DFT results

formula  symmetry  system  method  remark  result
hexagonal GaN  -  Ti at the Ga position (TiGa), net spin 0 μB at charge +1 and 1 μB at charge 0  DD-r²SCAN  such values missed their lab check  PL FWHM (0 K, hole capture, initial charge 0) 0.52 eV
m-HfO2  -  H–Sc complex (H_i–Sc_Hf), net spin 1 μB at charge -1 and 0 μB at charge -2  DD-r²SCAN  one charge is never the lowest (negative U); the pair isn't bound at some charges; one vibration describes it poorly; the host also self-traps holes; such values missed their lab check  PL FWHM (0 K, hole capture, initial charge -2) 0.52 eV
baddeleyite (ZrO2)  -  Os at the Zr position (OsZr), net spin 3 μB at charge +1 and 2 μB at charge 0  HSE06  such values missed their lab check  PL FWHM (0 K, electron capture, initial charge +1) 0.52 eV
4H-SiC  -  vanadium at the Si position, on the quasi-cubic site of Si, net spin 0 μB at charge +1 and 1 μB at charge 0  r2SCAN  such values missed their lab check  PL FWHM (0 K, electron capture, initial charge +1) 0.40 eV; PL FWHM (0 K, hole capture, initial charge 0) 0.39 eV
alpha-quartz SiO2  P3221  vacancy of O, net spin 1 μB at charge +1 and 0 μB at charge 0, in a metastable form at charge 0  HISS  one charge is never the lowest (negative U); such values missed their lab check  PL FWHM (0 K, electron capture, initial charge +1) 0.71 eV; PL FWHM (0 K, hole capture, initial charge 0) 0.74 eV
beta-Si3N4  P63/m  interstitial Au, net spin 1 μB at charge 0 and 0 μB at charge -1  r2SCAN  such values missed their lab check  PL FWHM (0 K, electron capture, initial charge 0) 0.59 eV; PL FWHM (0 K, hole capture, initial charge -1) 0.57 eV
diamond-cubic Ge  -  substitutional Se dopant (SeGe), net spin 1 μB at charge +1 and 0 μB at charge 0  DD-r²SCAN  such values missed their lab check  PL FWHM (0 K, electron capture, initial charge +1) 0.03 eV; PL FWHM (0 K, hole capture, initial charge 0) 0.03 eV
monoclinic Ga2O3  -  Te at the O position (TeO), on the O site with 3 Ga neighbours at a mean 1.91 Å, net spin 0 μB at charge +2 and 1 μB at charge +1  DD-r²SCAN  a lower electronic state was found; one charge is never the lowest (negative U); one vibration describes it poorly; the host also self-traps holes; such values missed their lab check  PL FWHM (0 K, hole capture, initial charge +1) 0.41 eV
HfZrO4  Pc  Pt at the Hf position (PtHf), net spin 0 μB at charge -2 and 1 μB at charge -3, in a metastable form at charge -3  r2SCAN  one charge is never the lowest (negative U); the host also self-traps holes; such values missed their lab check  PL FWHM (0 K, hole capture, initial charge -3) 0.59 eV
C  Fd-3m  Cu on C's site, net spin 3 μB at charge 0 and 2 μB at charge -1  r2SCAN  such values missed their lab check  PL FWHM (0 K, hole capture, initial charge -1) 0.22 eV
c-Si  -  substitutional Au dopant (AuSi), net spin 1 μB at charge 0 and 0 μB at charge -1  DD-r²SCAN  the spin is unsure; such values missed their lab check  PL FWHM (0 K, electron capture, initial charge 0) 0.10 eV
α-Al2O3  R-3c  Pd at the Al position (PdAl), net spin 0 μB at charge +1 and 1 μB at charge 0  HISS  such values missed their lab check  PL FWHM (0 K, hole capture, initial charge 0) 0.75 eV
2H-AlN  -  Ru at the Al position (RuAl), net spin 0 μB at charge +1 and 1 μB at charge 0  r2SCAN  such values missed their lab check  PL FWHM (0 K, electron capture, initial charge +1) 0.53 eV; PL FWHM (0 K, hole capture, initial charge 0) 0.52 eV